Within BLYP, KRhSe2 in R3m is found to have a volume per atom of 25.0 Å^3/atom.
La₂ZnPdO₆ in R3̄ was studied in r²SCAN, where its volume per atom equals 12.4 Å^3/atom.
Within PET-OMAD-S (machine-learned potential), AgAl₃As₂Se₂ in P4̄m2 is found to have a bulk modulus B_0 of 64 GPa.
Sr₄NiPtCu₂P₄ in Imm2 (+2% biaxial (001) strain at constant perpendicular cell length) was studied in MACE-MPA-0 (machine-learned potential) (remark: without LO-TO splitting), where its highest phonon wavenumber at q = 0 (without LO–TO splitting) equals 272 cm^-1.
MgCdHgS₃ in P4̄m2 was studied in HSE, where its calculated E_gap equals 1.99 eV.
Within GGA-PBEsol, Ti₂NbAl₂ in Amm2 is found to have a DOS near E_F (about ±0.2 eV) of 0.852 states/eV per atom, a direction-averaged Drude plasma frequency of 2.944 eV and an orientationally averaged ρλ figure of merit of 15.87 10⁻¹⁶ Ω m².
Within GGA-PBEsol, BeGaAlSe₄ in I4̄ is found to have a bulk modulus B_0 of 50 GPa.
Within DD-PBE0, Sr₃Sc₂Cu₂O₅Te₂ in I4/mmm is found to have a calculated E_gap of 2.93 eV.
Within PBEsol+DMFT, D022 VAl₃ ((110) in-plane biaxial strain of +1%) is found to have a long-time d-shell moment in the paramagnet (maximum over sites) of 0.189 Bohr magnetons, a largest unscreened (instantaneous) d-shell local moment of 1.854 Bohr magnetons and a quasi-particle mass in units of the bare band mass of 1.268.
Cl in P2₁/c was studied in rVV10, where its frequency of the lowest Γ-point optical mode (negative values denote imaginary frequencies) equals 63.70 cm^-1.
Within GGA-PBEsol, La₂RhGa in P4/mmm is found to have a formation enthalpy of -0.55 eV atom⁻¹.
Within GGA-PBEsol, CaIrGaZn in R3m is found to have a bulk modulus B_0 of 72 GPa.
Within r²SCAN, NaLiBF₅ in C2/c is found to have a formation enthalpy of -3.11 eV atom⁻¹.
Within GGA-PBEsol, HfCo₂B₂ in I4/mmm is found to have a formation enthalpy of -0.75 eV atom⁻¹.
Sr₃Bi₂Se₆ in R3̄m was studied in r2SCAN+D3(BJ), where its m_e* equals 0.29 mₑ.
Within PET-OMat-S (machine-learned potential), Cu₂GaAlSe₄ in I4̄ is found to have a volume per atom of 22.4 Å^3/atom.
Within LAK, Zr₈AgAuIn₂ in C2/m (remark: doubtful: it includes the strain energy of another functional's geometry) is found to have a ΔH_mix relative to Zr₄AgIn (Cmmm) and Zr₄AuIn (Cmmm) of 0.993 meV atom⁻¹.
Within PBE0-1/3, K₂CaMgF₆ in Fm3̄m is found to have a calculated min. direct gap of 10.70 eV.
ZrZnCuIn in F4̄3m was studied in GGA-PBEsol, where its Debye characteristic temperature from elastic data equals 283.7 K.
Within HSE, Au₂Cu₃ in I4/mmm (at 12 GPa) is found to have a volume per atom of 13.2 Å^3/atom.
Within r2SCAN-L, CdZnIn₄O₈ in R3m is found to have a m_e* of 0.18 mₑ.
Sc₄SbTe₄ in C2/m (-2% strain applied along the [001] axis) was studied in N12, where its volume per atom equals 25.8 Å^3/atom.
Within HSE, MgHg₂Zn₃S₆ in P3m1 (at 0.5 GPa) is found to have a volume per atom of 22.2 Å^3/atom.
Within HSE, Zr₆NiInGa in P6̄ is found to have a polycrystalline P-wave velocity of 5.240 km s⁻¹, a transverse wave speed c_T in a polycrystalline solid of 2.917 km s⁻¹ and a Debye characteristic temperature from elastic data of 352.0 K.
Within rVV10, VHf₂S₃Se₃ in P3m1 (remark: without LO-TO splitting) is found to have a highest phonon wavenumber at q = 0 (without LO–TO splitting) of 323 cm^-1.
SrLi₂O₂ in I4₁/amd was studied in rigid-ion Morse (force field), where its second-order elastic constant C44 equals 20.19 GPa, its VRH Poisson's ratio equals 0.304, its polycrystalline P-wave velocity equals 5.513 km s⁻¹, its transverse wave speed c_T in a polycrystalline solid equals 2.924 km s⁻¹ and its Debye characteristic temperature from elastic data equals 404.9 K.
Within PET-OMat-S (machine-learned potential), Sr3WO6 in C2/m is found to have a Debye characteristic temperature from elastic data of 338.6 K.
Hg2SeTe in Pmm2 was studied in r²SCAN (remark: without LO-TO splitting), where its highest phonon wavenumber at q = 0 (without LO–TO splitting) equals 155 cm^-1.
FeGa2Se4 in P-42m was studied in r²SCAN (remark: not the ground state), where its unit-cell edge length a equals 5.442 angstrom, its lattice constant c equals 5.729 angstrom, its D_calc equals 5.002 g/cc and its avg. NN distance r_NN equals 2.431 angstrom.
Within DFT-LDA, In2GaN2As in P3m1 (+4.5% shear strain between [1-100] and [11-20]) is found to have a DOS near E_F (about ±0.2 eV) of 0.093 states/eV per atom, a strain energy of 5.946 meV atom⁻¹ and a τ of 2.333 GPa.
VMo₂N₃ in R32 was studied in r²SCAN, where its bulk modulus B_0 equals 366 GPa.
Within rVV10, Al₃GaSe₂S₂ in Pm is found to have a bulk modulus B_0 of 33 GPa.